1. Al2O3-covered, gallium-terminated GaAs(001), O atom (bonded to 2 Ga at 1.82 to 1.97 Å and 1 Al at 1.84 Å; 1.8 Å from the defect's centre; 0.3 Å into the amorphous Al2O3 from the interface) at a Ga dangling bond (backed by two As and one O) (charge +1; 0.9 Å into the GaAs from the interface) in a stack: PBEsol ΔSCF on HSE06 geometries (remark: atoms' shifts narrowly missed their lab check; one small model of the interface) defect-induced shift in the O 1s binding energy of the same atom 0.54 eV, initial-state component of the O 1s CLS vs. the same atom in the defect-free cell 0.72 eV, ΔE_B^final(O 1s), screening term only, vs. the same atom without the defect -0.18 eV
2. orthorhombic Hf0.5Zr0.5O2(100) on amorphous SiO2, O atom (bonded to 1 Si at 1.66 Å, 1 Al at 1.84 Å and 1 Zr at 2.24 Å; bonded to the added Al; 0.1 Å into the orthorhombic Hf0.5Zr0.5O2 from the interface) at an O vacancy with 2 Al in place of Zr and Hf beside it (charge 0; 1.2 Å into the orthorhombic Hf0.5Zr0.5O2 from the interface) in a stack: HSE06 ΔSCF (remark: atoms' shifts narrowly missed their lab check; one small model of the interface; the alloy is an ordered stand-in) O 1s core-level binding-energy shift relative to the mean line inside the defect-free orthorhombic Hf0.5Zr0.5O2 1.27 eV
3. MgO, Ga substituting for Mg neighboring a missing Mg atom, charge -1, atom: O with 5 Mg at 1.98 to 2.05 Å, 2.2 Å from the defect: PBEsol ΔSCF on r2SCAN geometries (remark: such values missed their lab check) change in oxygen 1s binding energy from its perfect-crystal value -1.09 eV
4. SiO2 film on (1-100)-oriented 4H-SiC, O atom (bonded to 1 C at 1.18 Å; bonded to the added C; 2.0 Å into the amorphous SiO2 from the interface) at interstitial C (charge -1; spin moment 1 μB; 1.1 Å into the amorphous SiO2 from the interface) in a stack: r2SCAN ΔSCF on HSE06 geometries (remark: atoms' shifts narrowly missed their lab check; one small model of the interface; the mean of any spin-split line; includes a wider rearrangement of the stack; atoms move off their sites) defect-induced shift in the O 1s binding energy of the same atom -0.11 eV
5. amorphous indium gallium zinc oxide with an atomic ratio of In:Ga:Zn = 1:3:6, O atom (of a hydroxyl; neighbours Zn at 2.01 Å (which has 4 O), Zn at 2.01 Å (4 O), Ga at 2.03 Å (5 O); H at 0.997 Å; 1.0 Å from the defect) at interstitial H (charge +1; as a hydroxyl; nearest metals Zn at 2.3 Å, Zn at 2.4 Å, Ga at 2.5 Å, Zn at 2.6 Å and Ga at 2.7 Å): r2SCAN ΔSCF (remark: a learned potential made the glass; without the cell's charged background, about 0.2 eV higher per unit of positive charge) E_B(O 1s) − ⟨E_B(O 1s, defect-free film)⟩ 1.02 eV
6. amorphous In-Zn-O with In:Zn = 5:1, O atom (neighbours In at 2.13 Å (which has 6 O), In at 2.24 Å (5 O), In at 2.25 Å (5 O), In at 2.31 Å (5 O); 2.89 Å from the defect) at an O vacancy holding two H (charge 0; as two H on metals; the missing O was bonded to 3 In; nearest metals In at 2.0 Å, In at 2.1 Å, In at 2.2 Å, In at 3.3 Å and Zn at 3.3 Å): HSE06 ΔSCF on r2SCAN geometries (remark: not checked against measurements; a learned potential made the glass) E_B(O 1s) − ⟨E_B(O 1s, defect-free film)⟩ 0.16 eV
7. bilayer of a-HfO2 on top of a-In3GaZn2O8, O atom (bonded to 1 Ga at 1.97 Å and 2 Hf at 2.09 to 2.16 Å; 2.5 Å from the defect's centre; 0.6 Å into the amorphous HfO2 from the interface) at an O vacancy (charge 0; 0.5 Å into the amorphous In3GaZn2O8 from the interface) in a stack: r2SCAN ΔSCF on HSE06 geometries (remark: atoms' shifts narrowly missed their lab check; one small model of the interface) O 1s chemical shift from the average binding energy in the bulk-like region of the amorphous HfO2 in the absence of the defect 0.03 eV
8. bilayer of a-HfO2 on top of a-SiO2, O atom (bonded to 1 Si at 1.62 Å and 1 Hf at 1.96 Å with an angle of 141°; 3.8 Å from the defect's centre; 0.7 Å into the amorphous SiO2 from the interface) at interstitial O (charge -2; 1.1 Å into the amorphous HfO2 from the interface) in a stack: PBEsol ΔSCF on HSE06 geometries (remark: atoms' shifts narrowly missed their lab check; one small model of the interface) defect-induced shift in the O 1s binding energy of the same atom -0.53 eV, initial-state component of the O 1s CLS vs. the same atom in the defect-free cell -0.57 eV, ΔE_B^final(O 1s), screening term only, vs. the same atom without the defect 0.04 eV
9. clean (110) surface of In0.5Ga0.5As, O atom (bonded to H and C) of intact adsorbed acetic acid, θ = 0.69 nm⁻²: HSE06 ΔSCF on r2SCAN+rVV10 geometries (remark: not checked against measurements; the alloy is an ordered stand-in; less sure, as electrons probably drifted into a level that the hole pulls down) O 1s binding energy shift relative to O bonded to H and C in gas-phase AcOH -1.35 eV
10. hydroxylated alpha-phase Al2O3 (0001) with 15.3 × 10¹⁴ bridging OH groups per cm², O atom (in C4H10O2Si; bonded to C and Si; accepting an H bond from O; one of 2 alike) of the adsorbed product of the step O-H* + O-Si(OEt)3* → (O)2Si(OEt)2* + EtOH (earlier: Si(OEt)4 binds at O-H and loses OEt as EtOH), θ = 0.73 nm⁻²: PBEsol ΔSCF on r2SCAN+rVV10 geometries (remark: not checked against measurements; the product may have lower forms) ΔBE(O 1s) vs. O bonded to C and Si in TEOS(g) -0.94 eV
11. SiO2-covered Si(111) (model #2), O atom (bonded to 2 Si at 1.61 to 1.66 Å with an angle of 140°; 3.8 Å from the defect's centre; at the interface) at a Si dangling bond (backed by three Si, a centre of the Pb family) (charge 0; spin moment 1 μB; 1.6 Å into the Si from the interface) in a stack: HSE06 ΔSCF (remark: atoms' shifts narrowly missed their lab check; one small model of the interface; the mean of any spin-split line) O 1s chemical shift from the average binding energy in the bulk-like region of the amorphous SiO2 in the absence of the defect -1.01 eV
12. amorphous In-Zn oxide (In:Zn = 2:1), O atom (neighbours Zn at 1.95 Å (which has 5 O), In at 2.10 Å (6 O), In at 2.20 Å (5 O), In at 2.36 Å (6 O); 2.47 Å from the defect) at interstitial H (charge -1; as H on metal; nearest metals Zn at 2.0 Å, In at 2.0 Å, Zn at 2.0 Å, Zn at 2.3 Å and Zn at 3.1 Å): r2SCAN ΔSCF (remark: not checked against measurements; a learned potential made the glass; it may ionize in a larger cell; usually not the lowest form at this charge; without the cell's charged background, about 0.2 eV higher per unit of positive charge) E_B(O 1s) − ⟨E_B(O 1s, defect-free film)⟩ -0.51 eV
13. bilayer of a-Al2O3 on top of a-InGaZn4O7, O atom (bonded to 1 H at 0.96 Å and 3 In at 2.20 to 2.40 Å; bonded to the added H; 2.5 Å into the amorphous InGaZn4O7 from the interface) at interstitial H (charge +1; 2.1 Å into the amorphous InGaZn4O7 from the interface) in a stack: r2SCAN ΔSCF on HSE06 geometries (remark: atoms' shifts narrowly missed their lab check; one small model of the interface) O 1s chemical shift from the average binding energy in the bulk-like region of the amorphous InGaZn4O7 in the absence of the defect 2.21 eV
14. rutile TiO2 (P42/mnm), Ga on Ti's site next to Mg on Ti's site, charge -3, atom: O with 1 Ti at 1.79 Å, 1 Ga at 1.93 Å and 1 Mg at 2.02 Å, 1.9 Å from the defect: r2SCAN ΔSCF (remark: such values missed their lab check) change in oxygen 1s binding energy from its perfect-crystal value -0.21 eV, O 1s initial-state CLS vs. defect-free bulk -0.50 eV, final-state contribution to the O 1s core-level shift relative to the perfect crystal 0.29 eV
15. amorphous indium gallium zinc oxide with an atomic ratio of In:Ga:Zn = 3:1:1, O atom (neighbours Ga at 1.80 Å (which has 4 O), Ga at 1.82 Å (3 O); 3.84 Å from the defect) at an O vacancy holding one H (charge -1; as H on metal; the missing O was bonded to 2 In, 1 Ga and 1 Zn; nearest metals Zn at 2.0 Å, Ga at 2.1 Å, In at 2.3 Å, In at 2.5 Å and In at 3.2 Å): HSE06 ΔSCF on r2SCAN geometries (remark: not checked against measurements; a learned potential made the glass; it may ionize in a larger cell; metals trap two of the electrons, and in HSE06 such forms are almost never as stable as charge +1; without the cell's charged background, about 0.2 eV higher per unit of positive charge) E_B(O 1s) − ⟨E_B(O 1s, defect-free film)⟩ -0.95 eV
16. bilayer of a-Al2O3 on top of a-SiO2, O atom (bonded to 3 Al at 1.75 to 1.88 Å; 4.2 Å from the defect's centre; 5.3 Å into the amorphous Al2O3 from the other interface) at interstitial H (charge +1; 5.1 Å into the amorphous Al2O3 from the interface) in a stack: r2SCAN ΔSCF on HSE06 geometries (remark: atoms' shifts narrowly missed their lab check; one small model of the interface; includes a wider rearrangement of the stack) O 1s chemical shift from the average binding energy in the bulk-like region of the amorphous Al2O3 in the absence of the defect 0.95 eV
17. bilayer of a-HfO2 on top of a-In2O3, O atom (bonded to 4 In at 2.09 to 2.30 Å; 3.8 Å from the defect's centre; 4.8 Å into the amorphous In2O3 from the interface) at an O vacancy (charge +2; 2.6 Å into the amorphous In2O3 from the interface) in a stack: HSE06 ΔSCF (remark: atoms' shifts narrowly missed their lab check; one small model of the interface; includes a wider rearrangement of the stack) O 1s chemical shift from the average binding energy in the bulk-like region of the amorphous In2O3 in the absence of the defect 0.99 eV
18. Ti3AlC(001)/m-HfO2(001)/Ti3AlC(001) MIM structure, O atom (bonded to 1 Al at 1.82 Å and 2 Hf at 2.06 to 2.10 Å; bonded to the added Al; 1.8 Å into the monoclinic HfO2(001) from the electrode's outer plane) at Al on Ti's site (in the electrode's outer plane) in a stack: r2SCAN ΔSCF (remark: atoms' shifts narrowly missed their lab check; one small model of the interface; the stack's own moments are left out; the shift's zero is unsure by a few tenths of an eV) ΔBE(O 1s) vs. the defect-free m-HfO2(001) mean at 3–5.5 Å from the metal -0.65 eV
19. amorphous Ga-Zn oxide (Ga:Zn = 1:2), O atom (neighbours Ga at 1.83 Å (which has 4 O), Zn at 1.88 Å (4 O), Zn at 1.92 Å (4 O); 3.75 Å from the defect) at an O vacancy (charge +2; the missing O was bonded to 1 Ga and 2 Zn; nearest metals Zn at 2.4 Å, Ga at 2.4 Å, Zn at 3.0 Å, Zn at 3.2 Å and Zn at 3.5 Å): HSE06 ΔSCF on r2SCAN geometries (remark: not checked against measurements; a learned potential made the glass; without the cell's charged background, about 0.2 eV higher per unit of positive charge) E_B(O 1s) − ⟨E_B(O 1s, defect-free film)⟩ -0.52 eV
20. amorphous In-Ga-Zn oxide (In:Ga:Zn = 2:1:2), O atom (neighbours Zn at 2.05 Å (which has 4 O), In at 2.10 Å (4 O), In at 2.15 Å (6 O), In at 2.17 Å (4 O); 2.68 Å from the defect) at an O vacancy with one H 2.2 Å away (charge -1; as H on metal; the missing O was bonded to 3 In and 1 Ga; the metals nearest to the vacant site are Ga at 1.6 Å, In at 2.2 Å, In at 2.5 Å, In at 2.5 Å and Ga at 3.4 Å): LAK ΔSCF on r2SCAN geometries (remark: not checked against measurements; a learned potential made the glass; it may ionize in a larger cell; metals trap two of the electrons, and in HSE06 such forms are almost never as stable as charge +1; without the cell's charged background, about 0.2 eV higher per unit of positive charge) E_B(O 1s) − ⟨E_B(O 1s, defect-free film)⟩ 0.72 eV
21. Si0.5Ge0.5(100)-(2×1):Cl with one Cl per dimer atom, O atom (in OH; bonded to H, and to 2 Si of the surface) of reacted H2O2 (split into 2 × OH (on Si)), θ = 0.82 nm⁻²: PBEsol ΔSCF on r2SCAN+rVV10 geometries (remark: not checked against measurements; one random arrangement of the alloy; other products may be lower) O 1s binding energy shift relative to the O atom bonded to H and O in gas-phase H2O2 -2.60 eV
22. a-SiO2/a-InGaZnO4 stack (model 2), O atom (bonded to 1 H at 0.98 Å, 1 Si at 1.67 Å and 1 Zn at 2.13 Å; bonded to the added H; 0.1 Å into the amorphous InGaZnO4 from the interface) at an O vacancy with added H (charge +3; 0.6 Å into the amorphous InGaZnO4 from the interface) in a stack: PBEsol ΔSCF on HSE06 geometries (remark: atoms' shifts narrowly missed their lab check; one small model of the interface; includes a wider rearrangement of the stack; atoms move off their sites; the passivant doesn't stay bonded at the defect) O 1s chemical shift from the average binding energy in the bulk-like region of the amorphous InGaZnO4 in the absence of the defect 3.22 eV, ΔE_init(O 1s) relative to the mean binding energy inside defect-free a-InGaZnO4 1.83 eV, final-state shift ΔE_FS(O 1s) vs. the mean line inside a-InGaZnO4 without the defect 1.39 eV
23. Hf0.5Zr0.5O2/SiO2 bilayer on (001) silicon, O atom (bonded to 3 Si at 1.75 to 1.86 Å; 4.3 Å from the defect's centre; 0.1 Å into the amorphous SiO2 from the Si/SiO2 interface at the channel's lower face) at an O vacancy (charge +2; 1.7 Å into the amorphous SiO2 from the SiO2/Hf0.5Zr0.5O2 interface nearest the channel's lower face) in a stack: r2SCAN ΔSCF on HSE06 geometries (remark: atoms' shifts narrowly missed their lab check; one small model of the interface) defect-induced shift in the O 1s binding energy of the same atom 2.14 eV
24. amorphous indium gallium zinc oxide with an atomic ratio of In:Ga:Zn = 5:1:6, O atom (neighbours In at 2.03 Å (which has 5 O), In at 2.06 Å (5 O), In at 2.10 Å (5 O); 2.82 Å from the defect) at an O vacancy holding one H (charge +1; as H on metal; the missing O was bonded to 3 In; nearest metals In at 2.1 Å, In at 2.3 Å, In at 2.5 Å, Zn at 3.4 Å and In at 3.5 Å): HSE06 ΔSCF on r2SCAN geometries (remark: not checked against measurements; a learned potential made the glass; without the cell's charged background, about 0.2 eV higher per unit of positive charge) E_B(O 1s) − ⟨E_B(O 1s, defect-free film)⟩ -0.15 eV
25. bilayer of a-ZrO2 on top of a-SiO2, O atom (bonded to 2 Si at 1.62 to 1.63 Å and 1 Zr at 2.73 Å; 3.8 Å from the defect's centre; 0.7 Å into the amorphous SiO2 from the interface) at interstitial H (charge -1; 0.4 Å into the amorphous SiO2 from the interface) in a stack: HSE06 ΔSCF (remark: atoms' shifts narrowly missed their lab check; one small model of the interface; includes a wider rearrangement of the stack) defect-induced shift in the O 1s binding energy of the same atom -0.74 eV
26. amorphous SiO2 capacitor with W(110) electrodes and 1.8 excess O atoms per nm², O atom (bonded to 1 Si at 1.64 Å and 2 W at 2.05 to 2.24 Å; 2.1 Å from the defect's centre; 1.3 Å outside the electrode's outer plane) at a W vacancy (in the electrode's outer plane) in a stack: LAK ΔSCF on r2SCAN geometries (remark: atoms' shifts narrowly missed their lab check; one small model of the interface; the stack has a lower, rebuilt form; the shift's zero is unsure by a few tenths of an eV) O 1s CLS vs. the mean BE 3–5.5 Å from the metal in defect-free a-SiO2 -1.07 eV
27. hexagonal La2O3 (P-3m1, No. 164), Al substituting for La neighboring Ge substituting for La, charge -1, atom: O with 1 Al at 1.83 Å, 1 Ge at 1.98 Å and 2 La at 2.57 Å, 1.8 Å from the defect: PBEsol ΔSCF on r2SCAN geometries (remark: such values missed their lab check) O 1s BE shift referenced to the same crystallographic site in the pristine host 0.60 eV, O 1s core-level shift with respect to the site-averaged pristine bulk value 0.73 eV
28. amorphous In-Ga-Zn oxide (In:Ga:Zn = 1:2:1), O atom (of a hydroxyl; neighbours Ga at 1.87 Å (which has 4 O), Ga at 1.89 Å (5 O); H at 1.016 Å; 1.02 Å from the defect) at interstitial H (charge +1; as a hydroxyl; nearest metals Ga at 2.3 Å, Ga at 2.6 Å, In at 2.7 Å, Ga at 2.8 Å and In at 3.0 Å): LAK ΔSCF on r2SCAN geometries (remark: a learned potential made the glass; without the cell's charged background, about 0.2 eV higher per unit of positive charge) E_B(O 1s) − ⟨E_B(O 1s, defect-free film)⟩ 1.39 eV
29. low-cristobalite SiO2 (101) facet terminated by single silanols at 4.9/nm², O atom (in C4H10GaO3; bonded to 2 O) of the adsorbed product of the step O-GaEt2* + O3 → O-GaEt(CH2CH2-OOOH)* (earlier: GaEt3 binds at O-H and loses Et as C2H6), θ = 0.61 nm⁻²: HSE06 ΔSCF on r2SCAN+rVV10 geometries (remark: not checked against measurements; the product may have lower forms; less sure, as electrons probably drifted into a level that the hole pulls down) O 1s chemical shift relative to O with 2 O neighbors in gas-phase O3 -6.96 eV
30. OH-terminated m-HfO2(-111) (terminal OH: 2.3 nm⁻², bridging OH: 2.3 nm⁻²), O atom (in C5CrO5; bonded to C, and to Hf of the surface; one of 2 alike) of the adsorbed product of the step Cr(CO)6 → Cr(CO)5* + CO, θ = 0.76 nm⁻²: r2SCAN ΔSCF on r2SCAN+rVV10 geometries (remark: not checked against measurements; the product may have lower forms; less sure, as electrons probably drifted into a level that the hole pulls down) O 1s XPS chemical shift referenced to the O atom bonded to C in the free Cr(CO)6 molecule -1.36 eV, core-hole screening part of the O 1s CLS relative to O bonded to C in an isolated Cr(CO)6 molecule -1.21 eV
31. amorphous In-Ga-Zn oxide (In:Ga:Zn = 2:3:1), O atom (neighbours Ga at 1.82 Å (which has 4 O), In at 2.13 Å (5 O), In at 2.15 Å (6 O); 3.06 Å from the defect) at interstitial H (charge -1; as H on metal; nearest metals In at 1.9 Å, In at 2.0 Å, Ga at 2.7 Å, In at 3.1 Å and Zn at 3.2 Å): r2SCAN ΔSCF (remark: not checked against measurements; a learned potential made the glass; usually not the lowest form at this charge; includes a lasting rearrangement of the glass; without the cell's charged background, about 0.2 eV higher per unit of positive charge) E_B(O 1s) − ⟨E_B(O 1s, defect-free film)⟩ -0.28 eV
32. amorphous In-Ga oxide (In:Ga = 2:1), O atom (of those within 4 Å) whose 1s level changes most at an O vacancy (charge +2): LAK ΔSCF on r2SCAN geometries (remark: not checked against measurements; a learned potential made the glass; without the cell's charged background, about 0.2 eV higher per unit of positive charge; some sites aren't minima in HSE06; some sites include a lasting rearrangement of the glass) average O 1s binding energy shift of 35 sites with respect to the O average in the defect-free film 0.30 eV, O 1s BE shift vs. the defect-free film's O mean (lowest of 35 sites) -1.02 eV, O 1s BE shift vs. the defect-free film's O mean (highest of 35 sites) 1.30 eV, average O 1s BE shift for the 11 sites with 2 In and 1 Ga nearest neighbors (vs. the O mean in the defect-free film) 0.17 eV, average O 1s BE shift for the 7 sites with 2 In and 2 Ga nearest neighbors (vs. the O mean in the defect-free film) 0.49 eV, ΔE_B(O 1s) relative to the O average in the defect-free film (mean of the 5 sites coordinated to 3 In) 0.26 eV